Simulation summary

When ZrO<sub>2</sub> (polar orthorhombic Pca2₁) doped with Y on 6.25% of the cation sublattice and charge-balanced by vacancies on 1.56% of O sites ((111) film, ε<sub>xx</sub> = ε<sub>yy</sub> = -2%, single SQS cell (Zr<sub>30</sub>Y<sub>2</sub>O<sub>63</sub>)) is calculated with r2SCAN+rVV10 (remark: not checked against measurements), the mean static permittivity (at fixed strain) is 24.4, the static permittivity normal to the film (at fixed strain) is 24.9, the mean optical permittivity is 4.97, the static permittivity along the long axis a (at fixed strain) is 20.2, the static permittivity along b (at fixed strain) is 24.8 and the static permittivity along the polar axis c (at fixed strain) is 28.3.
When Y- and F-doped o-HfO<sub>2</sub> (Pca2₁), Y on 6.25% of cation sites and F on 3.12% of anion sites (fully relaxed Hf<sub>30</sub>Y<sub>2</sub>O<sub>62</sub>F<sub>2</sub> supercell, one special quasi-random structure) is calculated with DFT (PBEsol), the mean static permittivity (at fixed strain) is 21.9, the static permittivity along the long axis a (at fixed strain) is 19.5, the static permittivity along b (at fixed strain) is 23.8 and the static permittivity along the polar axis c (at fixed strain) is 22.3.